crystal; symmetry; functional; result
FeScTaO5; Cmc21; r²SCAN+U; "density 5.83 g/cm³; energy above competing phases 35 meV/atom"
monoclinic Ga3S7; Cm; r²SCAN+rVV10; "density 3.12 g/cm³; energy above competing phases 34 meV/atom; cohesive energy 3.64 eV/atom"
orthorhombic RbBF4; Pnma; r²SCAN; "density 3.15 g/cm³; energy above competing phases -299 meV/atom; cohesive energy 5.00 eV/atom"
monoclinic Ti2TcO6; P21/c; r²SCAN; "density 5.08 g/cm³; energy above competing phases 7 meV/atom; cohesive energy 6.40 eV/atom"
cubic PaAs; Fm-3m; r²SCAN+rVV10; "density 10.63 g/cm³; energy above competing phases -152 meV/atom; cohesive energy 6.15 eV/atom; states at Fermi level 0.80 per eV per atom"
triclinic Sc3BSe6; P1; r²SCAN+rVV10; "density 4.56 g/cm³; energy above competing phases 35 meV/atom; cohesive energy 5.01 eV/atom; states at Fermi level 0.14 per eV per atom"
cubic Sc3ZrGeAs3; Pm-3m; r²SCAN; "density 5.30 g/cm³; energy above competing phases 97 meV/atom; cohesive energy 5.10 eV/atom; states at Fermi level 0.26 per eV per atom"
rhombohedral Sr12Pb4Po3Te13; R-3m; r²SCAN+rVV10; "density 5.88 g/cm³; energy above competing phases 5 meV/atom; cohesive energy 3.96 eV/atom"
tetragonal Be4P2Te; I-4m2; r²SCAN+rVV10; "density 3.45 g/cm³; energy above competing phases 53 meV/atom; cohesive energy 3.91 eV/atom"
Cs2InSbCl6; Fm-3m; r²SCAN; "density 3.39 g/cm³; energy above competing phases 130 meV/atom; cohesive energy 2.97 eV/atom"
orthorhombic ZnNi2ZrO5; Pmma; r²SCAN+U; "density 5.87 g/cm³; energy above competing phases 70 meV/atom"
trigonal SrSc2TiS6; P-31m; r²SCAN; "density 2.78 g/cm³; cohesive energy 5.27 eV/atom"